| Compound | Case | Method | Remark | Result |
|---|---|---|---|---|
| hydroxylated (0001) surface of α-Al2O3 with a bridging OH density of 15.3 nm⁻² | O atom (in a molecule with no bond to the surface; bonded to C; accepting 2 H bonds from O) of intact adsorbed 2,2,6,6-tetramethyl-3,5-heptanedione (enol), coverage 0.73 per nm² | r²SCAN ΔSCF on r²SCAN+rVV10 geometries | not checked against measurements | core-level O 1s binding-energy shift (relative to O bonded to C in gaseous Hthd) -0.49 eV; initial-state part of the O 1s shift (relative to O bonded to C in gaseous Hthd) 0.33 eV; final-state (screening) part of the O 1s shift (relative to O bonded to C in gaseous Hthd) -0.82 eV |
| Al0.25Ga0.75N(0001) with an overlayer of Al2O3 | O atom (bonded to 4 Al at 1.83 to 1.98 Å; 2.4 Å from the defect's centre; 2.7 Å into the amorphous Al2O3 from the interface at the Ga face (0001) of Al0.25Ga0.75N) at an O vacancy with added F (charge +1; 0.8 Å into the amorphous Al2O3 from the interface at the Ga face (0001) of Al0.25Ga0.75N) in a stack | r²SCAN ΔSCF on HSE06 geometries | atoms' shifts narrowly missed their lab check; one small model of the interface; the glass has partly ordered | O 1s core-level shift relative to the same atom in the defect-free structure 0.71 eV |
| amorphous InGaZnO4 (cooled at 3 K/ps) | O atom (neighbours Ga at 1.80 Å (which has 4 O), Zn at 1.96 Å (4 O), Zn at 1.99 Å (5 O); 3.98 Å from the defect) at an O vacancy holding one H (charge -1; as H on metal; the missing O was bonded to 2 In and 2 Zn; nearest metals In at 1.7 Å, Zn at 1.9 Å, In at 2.1 Å, Zn at 2.4 Å and Ga at 3.4 Å) | r²SCAN ΔSCF | not checked against measurements; a learned potential made the glass; it may ionize in a larger cell; metals trap two of the electrons, and in HSE06 such forms are almost never as stable as charge +1; without the cell's charged background, about 0.2 eV higher per unit of positive charge | O 1s core-level shift (CLS) from the mean O binding energy in the pristine film -0.77 eV |
| bare Ta(110) | O atom (bonded to H and C, and to 2 Ta of the surface) of intact adsorbed EtOH, coverage 0.81 per nm² | r²SCAN ΔSCF on r²SCAN+rVV10 geometries | not checked against measurements; at best metastable, as a reacted form is lower | core-level O 1s binding-energy shift (relative to O bonded to H and C in gaseous EtOH, after adding the adsorbate-free surface's work function) -0.13 eV; initial-state part of the O 1s shift (relative to O bonded to H and C in gaseous EtOH, after adding the adsorbate-free surface's work function) 3.70 eV; final-state (screening) part of the O 1s shift (relative to O bonded to H and C in gaseous EtOH, after adding the adsorbate-free surface's work function) -3.83 eV |
| a-In–Ga–Zn–O with cation ratio In:Ga:Zn = 4:1:1 | O atom (neighbours In at 2.19 Å (which has 6 O), In at 2.20 Å (6 O), In at 2.24 Å (6 O), In at 2.36 Å (6 O), In at 2.46 Å (6 O)), defect-free, quenched sample 6 | r²SCAN ΔSCF | not checked against measurements; a learned potential made the glass | O 1s core-level shift (CLS) from the mean O binding energy in the pristine film -0.02 eV |
| HfO2/nitrided SiO2 on Si(001) | O atom (bonded to 2 Si at 1.64 to 1.66 Å with an angle of 139°; 2.0 Å from the defect's centre; 0.1 Å into the Si from the Si/SiO2 interface at the channel's lower face) at a Si dangling bond (backed by two Si and one O) with added F (charge 0; 0.2 Å into the amorphous SiO2 from the Si/SiO2 interface at the channel's lower face) in a stack | r²SCAN ΔSCF on HSE06 geometries | atoms' shifts narrowly missed their lab check; one small model of the interface | O 1s core-level shift relative to the same atom in the defect-free structure 0.16 eV |
| non-crystalline In-Zn oxide of metal composition In:Zn = 1:1 | O atom (of a hydroxyl; neighbours Zn at 2.18 Å (which has 5 O), In at 2.24 Å (5 O), In at 2.25 Å (5 O); H at 0.986 Å; 0.99 Å from the defect) at interstitial H (charge +1; as a hydroxyl; nearest metals Zn at 2.3 Å, Zn at 2.3 Å, Zn at 2.6 Å, In at 2.6 Å and In at 2.8 Å) | HSE06 ΔSCF on r²SCAN geometries | a learned potential made the glass; without the cell's charged background, about 0.2 eV higher per unit of positive charge | O 1s core-level shift (CLS) from the mean O binding energy in the pristine film 1.22 eV |
| TiN(001)/m-HfO2(010)/TiN(001) (+3.7 O/nm²) | O atom (bonded to 1 Si at 1.69 Å and 3 Hf at 2.22 to 2.46 Å; bonded to the added Si; 4.3 Å into the monoclinic HfO2(010) from the electrode's outer plane) at Si on Hf's site (3.6 Å into the monoclinic HfO2(010) from the electrode's outer plane) in a stack | LAK ΔSCF on r²SCAN geometries | atoms' shifts narrowly missed their lab check; one small model of the interface; includes a wider rearrangement of the stack; the shift's zero is unsure by a few tenths of an eV | BE(O 1s) − mean BE(O 1s in defect-free monoclinic HfO2(010), 3–5.5 Å from the metal) 1.31 eV |
| a-In–Ga–Zn–O with cation ratio In:Ga:Zn = 2:1:3 | O atom (of a hydroxyl; neighbours Ga at 1.95 Å (which has 5 O), In at 2.15 Å (6 O); H at 1.011 Å; 1.01 Å from the defect) at interstitial H (charge -1; as a hydroxyl; nearest metals Ga at 2.3 Å, In at 2.7 Å, Zn at 2.7 Å, In at 2.9 Å and In at 3.0 Å) | LAK ΔSCF on r²SCAN geometries | a learned potential made the glass; the structure isn't a minimum in HSE06; it may ionize in a larger cell; metals trap two of the electrons, and in HSE06 such forms are almost never as stable as charge +1; without the cell's charged background, about 0.2 eV higher per unit of positive charge | O 1s core-level shift (CLS) from the mean O binding energy in the pristine film 1.33 eV |
| non-crystalline In-Ga oxide of metal composition In:Ga = 1:1 | O atom (of a hydroxyl; neighbours Ga at 1.87 Å (which has 4 O), In at 2.16 Å (5 O); H at 0.996 Å; 1.0 Å from the defect) at interstitial H (charge +1; as a hydroxyl; nearest metals Ga at 2.3 Å, Ga at 2.5 Å, In at 2.7 Å, In at 2.8 Å and Ga at 3.3 Å) | r²SCAN ΔSCF | a learned potential made the glass; includes a lasting rearrangement of the glass; without the cell's charged background, about 0.2 eV higher per unit of positive charge | O 1s core-level shift (CLS) from the mean O binding energy in the pristine film 1.36 eV |
| GaN(0001) with three OH and one H2O per four outermost Ga atoms, one on each | O atom (in C5HF6O2, which has no bond to the surface; bonded to C; accepting 2 H bonds from O; one of 2 alike) of reacted hexafluoroacetylacetone (enol) (split into C5HF6O2 (with no bond to the surface) and H (on O)), coverage 0.95 per nm² | r²SCAN ΔSCF on r²SCAN+rVV10 geometries | not checked against measurements; the slab has an unscreened polarization field; the surface is metastable, as it has a lower form; other products may be lower | core-level O 1s binding-energy shift relative to O bonded to C in gaseous Hhfac -2.46 eV; initial-state part of the O 1s shift (relative to O bonded to C in gaseous Hhfac) -1.19 eV; screening contribution to the O 1s CLS vs. O bonded to C in gas-phase hfacH -1.27 eV |
| a-In–Ga–Zn–O with cation ratio In:Ga:Zn = 2:1:2 | O atom (of a hydroxyl; neighbours Zn at 1.95 Å (which has 4 O), Zn at 1.99 Å (4 O), Zn at 2.10 Å (4 O); H at 1.023 and 2.28 Å; 1.02 Å from the defect) at two interstitial H from a split H2 (charge 0; as one H on metal and a hydroxyl; the metals nearest to either H are In at 1.9 Å, Zn at 2.4 Å, Zn at 2.4 Å, Zn at 2.5 Å and Zn at 2.5 Å) | HSE06 ΔSCF on r²SCAN geometries | a learned potential made the glass | O 1s core-level shift (CLS) from the mean O binding energy in the pristine film 1.37 eV |